Computed values

r2SCAN run on SnPtSr (space group P2₁3) finished: formation energy = -0.9 eV per atom
PET-OMAD-S (machine-learned potential) run on TiP-type HfAs (space group P6₃/mmc) finished: formation energy = -1.1 eV per atom
PBEsol run on ScRh4In3 (space group R-3m) finished: formation energy = -0.6 eV per atom
GAM run on Ir₄MnGe₆ (space group I4̄2m) (remark: not the ground state) finished: formation energy = -0.2 eV per atom
PET-MAD-S 1.6 (machine-learned potential) run on ScWMo4 (space group C2/m) finished: formation energy = 0.0 eV per atom
r²SCAN+D3(BJ) run on C₅N₄ (space group R3c) finished: formation energy = 0.7 eV per atom
PBEsol run on La2Te2HF (space group P-6m2) finished: formation energy = -2.0 eV per atom
HSE06 run on FeCrSrP₂ (space group I4̄m2) (remark: doubtful) finished: formation energy = -0.6 eV per atom